DFT results

rhombohedral Ge1 Ni1 O3 (R3̄), (0001) surface, 9.1 Å thick | DFT-PBEsol | ionisation energy: 5.17 eV
In2PBi (I-42d), (110) surface, 4.5 Å film | DFT (r2SCAN) | ionisation energy: 5.01 eV
scheelite-type scandium vanadate (I4₁/a), (101) surface, 8.8 Å thick | DFT (r2SCAN) | ionisation energy: 6.75 eV
hexagonal Al1 B2 N3 (P6₃/mcm), ultrathin sheet, 5 ML | rVV10 | ionisation energy: 5.40 eV
LaScO3 (P-6m2), (11-20) surface, 14.8 Å film | DFT (r2SCAN) | ionisation energy: 4.99 eV
rhombohedral Li4 N2 Zn1 (R3̄m), (112̄0) surface, 3.6 Å thick | DFT (r2SCAN) | ionisation energy: 3.07 eV
monoclinic Np1 O5 Se1 (P2₁/m), ultrathin sheet, 1-layer | rVV10 (remark: doubtful: the cells may be in different spin or electronic states, so their differences needn't come from the stated change) | ionisation energy: 6.14 eV
trigonal Al5 N6 Sc1 (P31m), (101̄0) surface, 9.6 Å thick | hybrid DFT (HSE06) | ionisation energy: 6.68 eV
rhombohedral H1 Te2 V1 (R3m), ultrathin sheet, 2 ML | rVV10 | ionisation energy: 5.01 eV
MgPSe3 (R-3), sheet, 2 layers | optB86b-vdW | ionisation energy: 6.06 eV
trigonal Ac1 Bi2 K1 Li2 (P3̄m1), (112̄0) surface, 9.8 Å thick | DFT (r2SCAN) | ionisation energy: 3.47 eV
Cd3Zn2S3Te2 (I-4m2), (100) surface, 4.2 Å film | DFT-PBEsol | ionisation energy: 5.12 eV
manganese disulfide, ultrathin sheet | hybrid DFT (HSE06) | ionisation energy: 6.10 eV
orthorhombic Bi2 F2 O1 S1 (Pmc2₁), (110) surface, 3.4 Å thick | DFT-PBEsol | ionisation energy: 6.11 eV
orthorhombic Al1 N2 Y1 (Pna2₁), (010) surface, 14.0 Å thick | DFT (r2SCAN) | ionisation energy: 4.02 eV
orthorhombic Mg1 N2 Zr1 (Pnma), (100) surface, 9.6 Å thick | DFT (LDA) | ionisation energy: 4.63 eV
rhombohedral Cs1 H1 Se1 (R3m), (112̄0) surface, 8.4 Å thick | HLE17 | ionisation energy: 5.33 eV
C1 I2 Y2, ultrathin sheet | vdW-DF2 | ionisation energy: 5.42 eV
triclinic Ba2 N3 P1 (P1̄), (001) surface, 6.3 Å thick | DFT (LDA) | ionisation energy: 0.83 eV
ZrTiO4 (P-421m), (100) surface, 9.4 Å film | LDA+U | ionisation energy: 7.56 eV
tetragonal sodium chromate (I4̄2m), (100) surface, 8.3 Å thick | DFT (r2SCAN) | ionisation energy: 7.17 eV
monoclinic Bi1 La1 O4 (C2/c), (001) surface, 4.1 Å thick | DFT (LDA) | ionisation energy: 6.08 eV
rhombohedral Mg2 Pb3 S3 Se2 (R3m), (112̄0) surface, 6.0 Å thick | AM05 | ionisation energy: 4.39 eV
monoclinic Ag2 Cd1 S3 Si1 Te1 (Cm), (010) surface, 15.7 Å thick | hybrid DFT (HSE06) | ionisation energy: 6.26 eV
hexagonal Au1 P1 Sr1 (P6̄m2), (112̄0) surface, 4.3 Å thick | DFT-PBEsol | ionisation energy: 3.10 eV
Cu1 Gd1 O2, (112̄0) slab, around 7 Å in thickness, indices relative to the ordered structure's axes | HISS | ionisation energy: 5.08 eV
GaInAs2 (Pmc21), (110) surface, 7.2 Å film | DFT-PBEsol | ionisation energy: 4.98 eV
CdZnO2 (Pna21), (010) surface, 10.3 Å film | DFT (LDA) | ionisation energy: 6.11 eV
rhombohedral Pt1 S6 Sn1 Ti1 (R3), ultrathin sheet, 4 ML | HSE06+D3 (remark: doubtful: the cells may differ in a second way, such as a distortion that only some of them made, so their differences needn't come from the stated change) | ionisation energy: 6.98 eV
trigonal Br6 Ca2 Pb1 (P3̄1m), (101̄1) surface, 9.0 Å thick | hybrid DFT (HSE06) | ionisation energy: 7.58 eV
orthorhombic Pb4 S3 Se1 (Pmmn), (010) surface, 9.0 Å thick | DFT-PBEsol | ionisation energy: 4.46 eV
PoSbBr (P3m1), sheet, 1 layer | TASK (remark: doubtful) | ionisation energy: 6.59 eV